Computed values

r2SCAN meta-GGA predicts that orthorhombic RaGdCuS<sub>3</sub> in Cmcm, #63 has a calculated direct band gap of 1.67 eV and a calculated SOC-corrected band gap of 1.52 eV.
r2SCAN meta-GGA predicts that tetragonal Eu<sub>2</sub>Pt<sub>3</sub>CuSi<sub>4</sub> in P-4m2, #115 has an average volume per atom of 17.6 Å^3/atom.